Computed values

When dissolved Rh in Mo (space group Im-3m) is calculated with PBEsol on r²SCAN geometries (remark: the same calculation in r2SCAN missed its lab check on differences between solutes), the equilibrium activation energy for diffusion by the vacancy mechanism, relative to its most stable site is 3.67 eV. When Ag dissolved in Cu (space group Fm-3m, cubic) is calculated with PBEsol on r²SCAN geometries (remark: the same calculation in r2SCAN missed its lab check on differences between solutes), the equilibrium activation energy for diffusion by the vacancy mechanism, relative to its most stable site is 1.93 eV. When Si dissolved in W (space group Im-3m, cubic) is calculated with optB86b-vdW on r²SCAN geometries (remark: the same calculation in r2SCAN missed its lab check on differences between solutes), the equilibrium activation energy for diffusion by the vacancy mechanism, relative to its most stable site is 4.81 eV. When Ru dissolved in Rh (space group Fm-3m, cubic) is calculated with RPBE on r²SCAN geometries (remark: the same calculation in r2SCAN missed its lab check on differences between solutes), the equilibrium activation energy for diffusion by the vacancy mechanism, relative to its most stable site is 3.76 eV. When Mo dissolved in Ir (space group Fm-3m, cubic) is calculated with RPBE on r²SCAN geometries (remark: the same calculation in r2SCAN missed its lab check on differences between solutes; this route is in doubt), the equilibrium activation energy for diffusion by the vacancy mechanism, relative to its most stable site is 4.24 eV.